Relaxed structures from a DFT study of a C vacancy near the interface of Al2O3 on 4H-SiC(0001)

They can include metastable forms and reference structures, such as a clean host or a free molecule. Learned potentials proposed many of the starting structures, and made any amorphous part.

A periodic cell (Al50C74H4O81Si75, charge +3, net moment 1 μB), relaxed in r2SCAN:
284
Lattice="11.0974 0 0 -0.4268 11.0892 0 0.2194 0.2714 24.2736" pbc="T T T"
C 8.18 0.809 0.113
C 0.054 0.109 0.249
C 10.315 3.089 0.22
C 7.308 3.757 0.214
C 4.275 4.452 0.173
C 6.473 6.665 0.23
C 0.423 8.207 0.201
C 5.577 9.642 0.178
C 5.177 1.535 0.296
C 2.208 2.353 0.348
C 3.416 7.529 0.275
C 8.669 8.92 0.258
C 2.568 10.5 0.26
C 1.277 5.241 0.366
C 9.448 5.984 0.423
Si 6.486 0.276 0.798
Si 8.601 2.53 0.793
Si 5.609 3.284 0.844
Si 4.738 6.194 0.777
Si 6.882 8.403 0.795
Si 8.99 10.683 0.85
Si 0.457 1.858 0.871
Si 7.723 5.454 0.908
Si 1.697 7.018 0.871
Si 3.926 9.216 0.905
Si 0.869 9.886 0.874
Si 3.499 1.091 0.964
Si 2.642 4.066 0.998
Si 9.903 7.695 0.988
Si 10.693 4.743 1.056
C 6.465 0.317 2.714
C 8.592 2.541 2.724
C 5.599 3.29 2.749
C 4.728 6.242 2.709
C 6.901 8.454 2.71
C 9.018 10.688 2.738
C 3.478 1.084 2.8
C 0.482 1.83 2.755
C 2.61 4.045 2.84
C 7.726 5.488 2.793
C 1.742 6.981 2.769
C 9.873 7.719 2.835
C 3.886 9.222 2.767
C 0.907 9.947 2.751
C 10.707 4.76 2.883
Si 1.757 0.597 3.372
Si 9.863 1.323 3.381
Si 6.888 2.046 3.365
Si 3.912 2.813 3.428
Si 8.989 4.251 3.438
Si 6.016 5.013 3.396
Si 3.042 5.776 3.418
Si 8.154 7.218 3.41
Si 5.186 7.961 3.359
Si 2.186 8.705 3.389
Si 10.287 9.455 3.395
Si 7.308 10.177 3.367
Si 4.343 10.931 3.4
Si 0.904 3.535 3.453
Si 0.052 6.493 3.459
C 1.765 0.62 5.237
C 9.864 1.323 5.282
C 6.878 2.051 5.275
C 3.902 2.814 5.31
C 0.906 3.546 5.329
C 9.003 4.267 5.327
C 6.02 5.021 5.298
C 3.04 5.77 5.312
C 0.053 6.497 5.334
C 8.158 7.232 5.304
C 5.179 7.965 5.268
C 2.189 8.714 5.272
C 10.293 9.466 5.272
C 7.301 10.18 5.265
C 4.323 10.93 5.285
Si 0.917 9.989 5.813
Si 6.455 0.325 5.905
Si 3.469 1.084 5.892
Si 0.477 1.819 5.902
Si 8.576 2.542 5.926
Si 5.612 3.295 5.923
Si 2.614 4.042 5.939
Si 7.73 5.51 5.937
Si 4.747 6.252 5.931
Si 1.758 6.997 5.931
Si 9.867 7.741 5.914
Si 6.879 8.463 5.92
Si 3.9 9.196 5.897
Si 9.001 10.683 5.891
Si 10.714 4.77 5.951
C 0.936 10.047 7.636
C 6.443 0.313 7.795
C 3.475 1.092 7.78
C 0.476 1.825 7.79
C 8.571 2.538 7.821
C 5.615 3.296 7.816
C 2.608 4.043 7.833
C 10.715 4.771 7.846
C 7.747 5.518 7.83
C 4.742 6.248 7.83
C 1.75 7.003 7.831
C 9.881 7.753 7.806
C 6.878 8.457 7.821
C 3.896 9.188 7.796
C 8.993 10.673 7.78
Si 11.13 0.098 8.332
Si 0.509 8.356 8.292
Si 8.136 0.803 8.429
Si 5.181 1.562 8.418
Si 2.187 2.303 8.427
Si 10.281 3.027 8.436
Si 8.589 8.944 8.445
Si 2.637 10.456 8.351
Si 7.315 3.798 8.466
Si 4.326 4.514 8.451
Si 1.32 5.271 8.47
Si 9.456 6.033 8.461
Si 6.455 6.73 8.463
Si 3.45 7.47 8.453
Si 5.597 9.68 8.454
C 10.72 11.034 10.238
C 8.118 0.758 10.332
C 5.149 1.522 10.294
C 2.183 2.258 10.337
C 10.282 2.945 10.327
Si 0.826 9.588 10.258
C 2.556 10.347 10.287
C 7.317 3.784 10.394
C 4.316 4.476 10.357
C 1.304 5.214 10.399
C 9.478 6.009 10.353
C 6.444 6.705 10.352
C 3.392 7.439 10.372
C 8.619 8.899 10.352
C 5.572 9.646 10.375
Si 3.442 1.011 10.934
Si 0.489 1.684 10.883
Si 8.558 2.479 10.898
Si 5.603 3.238 10.945
Si 3.851 9.154 10.941
Si 9.002 10.635 10.888
Si 6.395 0.288 10.983
Si 2.619 3.968 10.964
Si 10.677 4.684 10.969
Si 4.747 6.205 10.965
Si 6.85 8.411 11.028
Si 7.753 5.534 11.058
Si 1.796 6.822 11.133
Si 9.782 7.654 11.147
O 0.487 8.061 11.206
H 0.508 1.585 12.359
O 10.542 4.677 12.548
H 4.73 6.196 12.455
O 9.13 10.727 12.531
O 6.208 0.37 12.62
O 3.585 1.075 12.601
O 8.455 2.398 12.562
O 5.586 3.123 12.624
O 2.767 3.935 12.642
O 6.849 8.306 12.629
O 3.685 9.246 12.602
O 7.925 5.718 12.683
O 2.013 6.723 12.746
O 9.605 7.874 12.754
Al 3.968 2.791 13.554
Al 7.982 7.398 13.634
Al 4.307 10.918 13.598
Al 6.925 2.293 13.708
Al 9.351 4.075 13.695
Al 2.384 8.417 13.716
Al 9.96 9.493 13.732
Al 9.554 1.069 13.772
O 0.722 9.216 13.907
Al 2.614 5.336 13.973
O 10.35 2.615 14.133
O 10.355 11.105 14.544
O 7.96 1.009 14.606
O 5.01 1.698 14.589
O 7.714 3.727 14.577
O 3.953 4.283 14.745
O 8.604 8.912 14.706
O 2.879 10.08 14.692
O 1.986 1.54 14.836
O 3.043 7.047 14.781
Al 1.063 10.888 14.786
O 1.283 4.507 14.961
Al 0.731 2.74 15.061
O 9.727 5.202 15.059
O 5.292 10.342 15.16
O 7.57 6.789 15.297
Al 7.898 5.091 15.747
Al 6.74 11.157 15.818
Al 0.126 5.483 15.92
Al 3.963 9.559 16.12
Al 4.747 1.357 16.29
O 0.899 6.995 16.349
Al 8.108 8.367 16.316
Al 4.438 4.372 16.438
Al 2.881 7.15 16.519
O 0.605 10.496 16.587
O 10.998 2.372 16.651
O 6.227 4.363 16.75
O 6.413 1.396 16.869
O 4.575 7.959 16.873
Al 0.376 8.586 16.931
O 2.344 8.824 16.942
O 7.389 10.019 16.983
O 4.036 2.753 17.142
O 3.576 11.056 17.068
O 9.692 8.462 17.204
O 8.857 5.026 17.334
O 3.212 5.513 17.265
Al 0.244 0.852 17.476
O 0.346 4.771 17.602
Al 6.876 2.94 17.696
Al 10.054 3.568 17.746
O 7.296 7.43 17.773
Al 2.017 10.456 17.816
O 8.554 2.581 18.042
O 1.866 1.059 18.259
Al 5.639 7.761 18.274
Al 1.877 5.123 18.446
Al 8.627 6.421 18.394
Al 3.26 2.102 18.594
O 9.71 11.217 18.564
O 0.546 8.983 18.701
Al 7.095 10.315 18.741
O 5.525 9.471 18.93
Al 9.857 9.056 19.066
O 2.351 3.526 19.212
O 10.605 2.681 19.266
O 6.165 3.446 19.346
Al 9.175 1.468 19.388
O 9.795 7.212 19.442
O 2.657 10.011 19.373
O 4.583 1.182 19.488
O 5.348 6.439 19.544
O 7.365 0.83 19.567
O 1.704 6.427 19.674
O 8.158 9.301 19.662
Al 4.281 10.464 19.691
O 8.118 5.474 19.802
Al 1.794 8.412 19.868
Al 6.457 5.091 19.967
Al 0.979 2.847 20.146
Al 5.936 2.035 20.446
O 3.388 8.14 20.62
Al 9.422 6.27 20.947
O 1.532 1.354 21.003
O 10.198 9.671 20.96
Al 4.427 6.895 21.082
O 9.635 1.144 21.192
O 0.687 4.193 21.209
Al 1.514 5.817 21.433
Al 8.498 9.182 21.449
Al 11.171 0.242 21.458
O 1.365 9.102 21.539
O 4.498 10.345 21.455
O 4.438 2.568 21.599
O 3.417 5.479 21.609
O 11.03 6.842 21.737
O 8.286 7.39 21.745
O 7.215 2.348 21.791
O 6.42 5.141 21.805
O 5.729 7.891 21.863
O 9.248 4.694 22.031
O 7.264 10.375 21.984
Al 3 1.461 22.099
Al 3.023 9.345 22.051
Al 8.27 0.957 22.368
Al 7.655 3.96 22.522
Al -0.013 8.513 22.523
Al 5.749 9.613 22.489
Al 3.963 4.077 22.608
Al 6.874 6.785 22.579
Al 10.839 4.218 22.741
O 2.735 10.981 23.036
O 0.396 0.394 23.124
O 3.517 8.05 23.131
O 9.368 9.17 23.127
O 2.606 2.837 23.158
O 1.227 5.272 23.231
H 5.384 1.807 23.476
H 9.713 6.299 23.609

A periodic cell (Al50C74H4O81Si75, charge +4), relaxed in r2SCAN:
284
Lattice="11.0974 0 0 -0.4268 11.0892 0 0.2194 0.2714 24.2736" pbc="T T T"
C 8.178 0.791 0.116
C 0.05 0.098 0.245
C 10.318 3.071 0.216
C 7.308 3.744 0.201
C 4.273 4.448 0.17
C 6.471 6.656 0.215
C 0.416 8.198 0.196
C 8.666 8.905 0.249
C 5.571 9.633 0.175
C 5.174 1.525 0.306
C 1.269 5.225 0.344
C 3.405 7.538 0.277
C 2.558 10.501 0.258
C 2.209 2.348 0.35
C 9.449 5.971 0.419
Si 6.488 0.26 0.804
Si 8.603 2.511 0.789
Si 5.616 3.272 0.845
Si 4.746 6.183 0.779
Si 6.882 8.388 0.795
Si 0.465 1.843 0.886
Si 7.723 5.439 0.9
Si 1.695 7.006 0.878
Si 3.934 9.211 0.927
Si 0.875 9.862 0.889
Si 8.989 10.66 0.861
Si 3.502 1.079 0.988
Si 2.654 4.055 1.004
Si 9.904 7.679 0.988
Si 10.691 4.722 1.053
C 6.463 0.307 2.72
C 8.592 2.53 2.72
C 5.594 3.281 2.747
C 4.724 6.237 2.708
C 6.898 8.446 2.713
C 3.466 1.069 2.823
C 0.487 1.81 2.774
C 2.607 4.037 2.843
C 7.723 5.48 2.786
C 1.739 6.972 2.776
C 9.872 7.71 2.839
C 3.88 9.216 2.784
C 0.903 9.932 2.765
C 9.021 10.675 2.75
C 10.709 4.747 2.881
Si 1.752 0.566 3.418
Si 9.863 1.312 3.392
Si 6.889 2.037 3.368
Si 3.912 2.8 3.439
Si 8.988 4.24 3.435
Si 6.016 5.002 3.394
Si 3.041 5.767 3.428
Si 8.154 7.208 3.413
Si 5.186 7.954 3.37
Si 2.181 8.695 3.416
Si 10.29 9.441 3.42
Si 7.31 10.168 3.377
Si 4.345 10.924 3.42
Si 0.904 3.519 3.463
Si 0.049 6.479 3.464
C 1.754 0.57 5.306
C 9.864 1.319 5.29
C 6.876 2.049 5.274
C 3.896 2.798 5.316
C 0.907 3.526 5.335
C 9 4.261 5.319
C 6.015 5.014 5.288
C 3.036 5.761 5.319
C 0.051 6.486 5.34
C 8.156 7.226 5.308
C 5.173 7.963 5.272
C 2.183 8.702 5.305
C 10.294 9.453 5.306
C 7.304 10.178 5.272
C 4.323 10.926 5.298
Si 6.456 0.326 5.914
Si 3.464 1.07 5.925
Si 0.472 1.803 5.934
Si 8.573 2.541 5.93
Si 5.607 3.29 5.925
Si 2.614 4.03 5.944
Si 10.712 4.756 5.946
Si 7.723 5.502 5.93
Si 4.747 6.246 5.929
Si 1.753 6.985 5.946
Si 9.867 7.729 5.93
Si 6.873 8.461 5.918
Si 3.898 9.2 5.917
Si 0.902 9.934 5.924
Si 9.004 10.686 5.912
C 6.446 0.326 7.796
C 3.464 1.077 7.805
C 0.478 1.807 7.816
C 8.569 2.546 7.819
C 5.609 3.299 7.813
C 2.614 4.031 7.829
C 10.715 4.761 7.83
C 7.733 5.513 7.814
C 4.748 6.248 7.816
C 9.869 7.735 7.831
C 6.87 8.464 7.805
C 3.892 9.205 7.809
C 0.909 9.941 7.825
C 9.002 10.687 7.797
C 1.758 6.979 7.853
Si 8.136 0.82 8.439
Si 5.178 1.571 8.425
Si 2.189 2.307 8.448
Si 10.278 3.028 8.439
Si 9.436 6.005 8.439
Si 3.479 7.483 8.439
Si 0.479 8.221 8.43
Si 8.568 8.967 8.425
Si 2.622 10.448 8.43
Si 10.709 11.174 8.415
Si 7.307 3.803 8.466
Si 4.325 4.522 8.454
Si 1.325 5.241 8.459
Si 6.455 6.739 8.455
Si 5.599 9.697 8.454
C 8.118 0.812 10.332
C 5.173 1.58 10.295
C 10.268 3.016 10.32
C 9.459 6.023 10.313
C 6.452 6.74 10.34
C 3.46 7.496 10.329
C 8.566 8.98 10.303
C 2.615 10.45 10.328
C 10.702 11.15 10.294
C 2.191 2.317 10.361
C 7.316 3.824 10.389
C 4.321 4.519 10.357
C 1.31 5.242 10.37
C 5.586 9.695 10.359
Si 0.472 1.808 10.916
Si 8.553 2.528 10.914
Si 1.83 6.906 10.945
Si 0.926 10.051 10.934
Si 8.978 10.694 10.925
Si 6.407 0.334 10.984
Si 3.492 1.106 10.954
Si 5.613 3.287 10.957
Si 2.629 4.031 10.983
Si 10.677 4.742 10.976
Si 4.762 6.244 10.965
Si 9.681 7.707 10.996
Si 6.839 8.453 11.012
Si 3.89 9.209 10.971
Si 7.747 5.563 11.052
H 0.502 1.719 12.385
O 10.541 4.674 12.549
H 4.708 6.256 12.452
O 1.663 7.105 12.515
O 0.837 9.65 12.486
O 9.065 10.732 12.549
O 6.203 0.402 12.614
O 3.609 1.151 12.619
O 8.448 2.441 12.568
O 5.584 3.177 12.622
O 9.769 7.911 12.594
O 6.906 8.335 12.603
O 3.777 9.3 12.604
O 2.765 4.032 12.666
O 7.949 5.77 12.661
Al 4.28 10.866 13.518
Al 3.985 2.812 13.592
Al 8.038 7.418 13.602
Al 6.905 2.307 13.74
Al 9.363 4.055 13.708
Al 1.984 8.503 13.66
Al 10.147 9.434 13.706
Al 9.572 1.031 13.776
Al 2.597 5.25 14.1
O 10.344 2.594 14.151
O 10.517 11.113 14.382
O 7.969 0.998 14.608
O 5.102 1.801 14.614
O 7.722 3.742 14.581
O 8.688 8.876 14.613
O 2.705 10.135 14.574
O 2.831 6.976 14.658
O 0.468 8.765 14.737
O 3.96 4.273 14.79
O 2.069 1.69 14.869
Al 1.116 11.068 14.909
O 1.245 4.496 15.02
Al 0.704 2.76 15.103
O 9.739 5.211 15.056
O 5.183 10.379 15.121
O 7.583 6.797 15.255
Al 7.912 5.105 15.741
Al 6.691 11.14 15.779
Al 0.098 5.47 16.003
Al 3.841 9.579 16.053
Al 8.14 8.358 16.236
Al 4.741 1.351 16.276
Al 2.826 7.129 16.445
Al 4.465 4.363 16.476
O 0.962 6.869 16.598
Al 0.371 8.597 16.579
O 0.587 10.666 16.618
O 10.96 2.347 16.658
O 6.253 4.357 16.768
O 4.523 7.956 16.784
O 2.305 8.852 16.796
O 6.408 1.351 16.887
O 7.376 9.986 16.905
O 3.482 11.077 17.014
O 9.709 8.443 17.133
O 4.072 2.745 17.166
O 3.245 5.507 17.245
O 8.88 5.027 17.323
Al 0.244 0.916 17.605
Al 6.867 2.91 17.695
O 0.329 4.683 17.652
O 7.299 7.419 17.718
Al 10.034 3.537 17.769
Al 1.929 10.405 17.846
O 8.539 2.577 18.099
Al 5.625 7.745 18.168
O 1.865 1.06 18.392
Al 1.874 5.144 18.401
Al 8.645 6.443 18.362
Al 3.281 2.094 18.601
O 0.583 9.051 18.607
O 9.676 11.173 18.577
Al 7.113 10.278 18.683
O 5.538 9.439 18.88
Al 9.894 9.056 18.951
O 10.642 2.57 19.244
O 2.382 3.54 19.206
O 2.723 9.924 19.32
Al 9.155 1.42 19.41
O 6.17 3.425 19.351
O 9.824 7.222 19.416
O 4.598 1.158 19.491
O 5.354 6.423 19.483
O 7.361 0.778 19.569
O 8.186 9.276 19.611
O 1.691 6.416 19.658
Al 4.313 10.445 19.654
O 8.134 5.489 19.777
Al 1.771 8.393 19.818
Al 6.475 5.083 19.924
Al 1.018 2.821 20.115
Al 5.947 2.007 20.437
O 3.333 8.072 20.657
Al 9.434 6.275 20.914
O 1.536 1.347 21.044
Al 4.435 6.853 21.005
O 10.2 9.655 20.979
O 9.635 1.118 21.214
O 0.694 4.165 21.194
Al 1.524 5.8 21.394
Al 8.498 9.166 21.395
O 4.487 10.307 21.433
O 1.356 9.139 21.513
Al 10.755 11.312 21.459
O 4.444 2.544 21.61
O 3.427 5.454 21.595
O -0.055 6.83 21.733
O 8.288 7.38 21.729
O 7.217 2.319 21.793
O 6.428 5.123 21.777
O 5.703 7.853 21.849
O 9.252 4.681 22.018
Al 3.019 9.311 22.017
O 7.256 10.337 21.975
Al 3.012 1.444 22.101
Al 8.262 0.919 22.364
Al 7.66 3.943 22.496
Al -0.025 8.523 22.479
Al 5.736 9.577 22.471
Al 3.975 4.063 22.591
Al 6.873 6.766 22.55
Al 10.841 4.192 22.714
O 0.404 0.381 23.14
O 9.354 9.157 23.129
O 2.748 10.964 23.058
O 2.617 2.82 23.176
O 1.233 5.254 23.225
O 3.514 8.077 23.163
H 5.369 1.79 23.486
H 9.719 6.288 23.604

A periodic cell (Al50C74H4O81Si75, charge +4), relaxed in r2SCAN:
284
Lattice="11.0974 0 0 -0.4268 11.0892 0 0.2194 0.2714 24.2736" pbc="T T T"
C 8.172 0.791 0.13
C 10.319 3.074 0.242
C 7.308 3.739 0.221
C 4.274 4.431 0.181
C 6.475 6.649 0.236
C 0.433 8.2 0.22
C 5.576 9.62 0.191
C 0.053 0.086 0.296
C 5.166 1.512 0.32
C 3.425 7.504 0.301
C 8.67 8.909 0.273
C 2.584 10.469 0.3
C 2.205 2.329 0.381
C 1.286 5.231 0.392
C 9.454 5.975 0.437
Si 6.477 0.261 0.796
Si 8.598 2.516 0.792
Si 5.602 3.266 0.839
Si 4.733 6.179 0.767
Si 6.883 8.394 0.788
Si 0.452 1.836 0.885
Si 7.724 5.443 0.9
Si 1.698 7.011 0.872
Si 3.917 9.202 0.908
Si 0.867 9.893 0.88
Si 8.994 10.68 0.851
Si 3.485 1.07 0.983
Si 2.632 4.05 0.999
Si 9.908 7.695 0.991
Si 10.698 4.737 1.059
C 6.463 0.302 2.726
C 8.593 2.525 2.734
C 4.732 6.224 2.714
C 6.901 8.44 2.716
C 3.466 1.064 2.837
C 0.487 1.807 2.791
C 5.598 3.271 2.755
C 7.728 5.473 2.795
C 1.745 6.972 2.791
C 3.885 9.207 2.791
C 0.908 9.929 2.787
C 9.02 10.672 2.763
C 2.613 4.028 2.853
C 10.711 4.744 2.894
C 9.876 7.711 2.855
Si 5.183 7.947 3.344
Si 1.751 0.563 3.407
Si 9.861 1.311 3.384
Si 6.887 2.033 3.357
Si 3.911 2.798 3.425
Si 8.989 4.238 3.428
Si 6.015 4.997 3.379
Si 3.045 5.761 3.404
Si 8.152 7.205 3.394
Si 2.181 8.697 3.399
Si 10.294 9.448 3.404
Si 7.307 10.166 3.36
Si 4.342 10.918 3.399
Si 0.908 3.519 3.452
Si 0.055 6.48 3.451
C 1.757 0.57 5.329
C 9.864 1.317 5.298
C 6.879 2.043 5.282
C 3.901 2.796 5.32
C 0.912 3.527 5.339
C 9.004 4.257 5.327
C 6.021 5.005 5.291
C 3.046 5.751 5.313
C 0.054 6.482 5.341
C 8.151 7.219 5.303
C 5.177 7.953 5.265
C 2.184 8.702 5.326
C 10.297 9.452 5.325
C 7.301 10.171 5.272
C 4.325 10.922 5.297
Si 6.458 0.322 5.898
Si 3.479 1.073 5.902
Si 0.469 1.811 5.914
Si 8.573 2.539 5.921
Si 5.613 3.285 5.913
Si 2.621 4.025 5.929
Si 10.714 4.751 5.933
Si 7.724 5.493 5.916
Si 4.757 6.236 5.907
Si 1.766 6.964 5.906
Si 9.855 7.713 5.888
Si 6.873 8.453 5.897
Si 3.916 9.193 5.883
Si 0.907 9.938 5.882
Si 8.992 10.685 5.885
C 6.443 0.323 7.799
C 3.474 1.088 7.798
C 0.478 1.822 7.809
C 8.571 2.546 7.829
C 5.613 3.297 7.819
C 2.618 4.027 7.834
C 10.719 4.763 7.838
C 7.735 5.508 7.818
C 4.755 6.239 7.811
C 1.771 6.963 7.829
C 9.855 7.725 7.807
C 6.874 8.455 7.801
C 3.919 9.19 7.787
C 8.978 10.682 7.781
C 0.909 9.933 7.972
Si 0.463 8.144 8.262
Si 11.061 0.143 8.365
Si 8.124 0.825 8.431
Si 5.19 1.576 8.425
Si 2.192 2.309 8.445
Si 10.275 3.037 8.443
Si 9.432 5.995 8.431
Si 6.459 6.731 8.448
Si 3.497 7.473 8.412
Si 8.561 8.961 8.408
Si 5.619 9.691 8.445
Si 2.725 10.463 8.376
Si 7.308 3.8 8.466
Si 4.332 4.516 8.45
Si 1.33 5.231 8.454
Si 0.924 9.994 10.143
O 0.545 8.261 10.175
C 8.118 0.809 10.333
C 5.171 1.573 10.303
C 10.279 3.019 10.335
C 9.467 6.037 10.317
C 6.46 6.735 10.346
C 3.475 7.491 10.302
C 8.564 8.977 10.294
C 2.649 10.446 10.308
C 10.677 11.165 10.272
C 2.191 2.315 10.368
C 7.318 3.82 10.405
C 4.325 4.513 10.367
C 1.321 5.272 10.385
C 5.59 9.69 10.366
Si 0.48 1.803 10.928
Si 8.559 2.526 10.915
Si 1.86 6.936 10.935
Si 3.901 9.191 10.948
Si 8.967 10.688 10.908
Si 6.405 0.33 10.99
Si 3.487 1.101 10.961
Si 5.611 3.279 10.97
Si 2.631 4.036 10.989
Si 10.688 4.756 10.979
Si 4.768 6.24 10.953
Si 9.633 7.707 11.015
Si 6.842 8.447 11.014
Si 7.753 5.559 11.051
H 0.499 1.672 12.397
H 4.701 6.272 12.441
O 1.694 7.274 12.462
O 9.096 10.761 12.54
O 6.217 0.39 12.62
O 3.595 1.121 12.617
O 8.448 2.422 12.57
O 5.574 3.146 12.646
O 10.554 4.707 12.553
O 9.81 7.985 12.575
O 6.941 8.335 12.609
O 3.754 9.285 12.591
O 2.769 4.015 12.678
O 7.978 5.769 12.668
Al 3.967 2.752 13.592
Al 8.01 7.383 13.649
Al 2.331 8.501 13.625
Al 4.345 10.91 13.624
Al 6.919 2.32 13.735
Al 9.352 4.117 13.708
Al 9.998 9.541 13.688
Al 9.527 1.106 13.798
O 0.724 9.357 13.851
Al 2.618 5.175 14.144
O 10.324 2.651 14.155
O 7.939 1.03 14.619
O 5.025 1.672 14.61
O 7.703 3.765 14.567
O 2.895 6.937 14.627
O 10.322 11.149 14.557
O 8.73 8.792 14.662
O 2.9 10.072 14.663
O 1.987 1.568 14.815
O 3.963 4.194 14.821
Al 1.043 10.927 14.805
O 1.235 4.464 15.027
O 9.702 5.27 15.037
Al 0.691 2.71 15.109
O 5.319 10.316 15.154
O 7.513 6.789 15.283
Al 7.872 5.102 15.772
Al 6.735 11.165 15.838
Al 0.069 5.48 15.969
Al 3.966 9.544 16.104
Al 4.75 1.354 16.323
O 0.88 6.983 16.337
Al 8.125 8.347 16.305
Al 2.835 7.126 16.427
Al 4.452 4.346 16.516
O 0.594 10.501 16.583
O 10.978 2.342 16.677
O 6.241 4.347 16.784
O 4.552 7.903 16.79
O 6.418 1.387 16.888
Al 0.365 8.575 16.937
O 2.332 8.807 16.866
O 7.417 9.998 16.948
O 3.569 11.037 17.037
O 4.044 2.733 17.191
O 3.186 5.503 17.229
O 9.689 8.439 17.206
O 8.883 5.033 17.323
Al 0.238 0.84 17.536
O 0.337 4.757 17.63
O 7.288 7.407 17.75
Al 6.875 2.915 17.751
Al 10.054 3.55 17.792
Al 2.019 10.431 17.802
O 8.554 2.583 18.087
Al 5.616 7.721 18.229
O 1.877 1.029 18.27
Al 8.627 6.421 18.406
Al 1.876 5.114 18.464
Al 3.258 2.075 18.642
O 9.691 11.176 18.577
O 0.555 8.976 18.694
Al 7.104 10.274 18.73
O 5.517 9.44 18.865
Al 9.862 9.051 19.093
O 2.346 3.512 19.223
O 10.629 2.621 19.269
O 2.689 9.951 19.326
Al 9.164 1.43 19.418
O 6.149 3.427 19.373
O 9.804 7.198 19.448
O 4.589 1.146 19.492
O 5.335 6.418 19.525
O 7.367 0.788 19.552
O 1.706 6.416 19.68
O 8.148 9.259 19.665
Al 4.296 10.425 19.691
O 8.119 5.458 19.797
Al 1.796 8.399 19.882
Al 6.455 5.081 19.979
Al 0.982 2.833 20.178
Al 5.907 2.017 20.483
O 3.378 8.118 20.648
O 1.535 1.336 21.014
Al 9.435 6.259 20.96
O 10.19 9.663 20.956
Al 4.426 6.876 21.089
O 9.628 1.126 21.208
O 0.677 4.189 21.215
O 4.509 10.314 21.447
Al 1.517 5.809 21.454
O 1.365 9.123 21.539
Al 8.498 9.162 21.462
Al 10.741 11.316 21.495
O 4.419 2.54 21.607
O 3.417 5.456 21.611
O -0.055 6.847 21.74
O 7.209 2.323 21.798
O 6.426 5.125 21.808
O 8.292 7.371 21.753
O 5.736 7.868 21.859
O 9.253 4.68 22.039
O 7.263 10.353 21.993
Al 2.981 1.43 22.138
Al 3.024 9.332 22.078
Al 8.266 0.933 22.39
Al 7.658 3.941 22.529
Al 0.002 8.511 22.543
Al 5.748 9.587 22.501
Al 3.946 4.054 22.622
Al 6.878 6.767 22.586
Al 10.844 4.203 22.761
O 0.416 0.38 23.146
O 3.525 8.035 23.147
O 9.375 9.158 23.136
O 2.768 10.959 23.055
O 2.598 2.815 23.178
O 1.226 5.261 23.242
H 5.356 1.775 23.499
H 9.727 6.297 23.623
